Simulation summary

r²SCAN+rVV10 run on initially clean ZrN(100) after adsorption of 14.3 S atoms per nm², surface unit cell of 0.84 nm² (remark: a rebuilt layer, which a real surface needn't reach; from a provisional projection; its electronic state is in doubt; the slab may be too thin) finished: initial-state average ICOHP of the back bonds to N left unbroken, for surface Zr that gains 1 added S neighbours = -3.18 eV, mean ICOHP per intact Zr–N back bond in the modified surface, surface Zr carrying 1 added S = -3.98 eV